With r2SCAN+rVV10, we obtain for Ca3Li2Ge2Te6 (R-3m) a volume per atom of 28 Å3/atom.

Calculations on SnKH3 (R3m) with r2SCAN+rVV10 yield a net spin moment of 0.0 μB/atom.

Calculations on Ga3PtSc2 (P3m1) with PBEsol, quasi-harmonic to first order yield an average linear thermal expansion coefficient from 300 to 1000 K calculated with PBEsol of 11.8 ppm/°C, an αL (directional mean, 300 K, PBEsol) of 11.2 ppm/°C and a PBEsol Grüneisen parameter γ at 300 K of 1.29.

With hybrid DFT (HSE06), we obtain for SD-Li2PO2N a net spin moment of 0.0 μB/atom.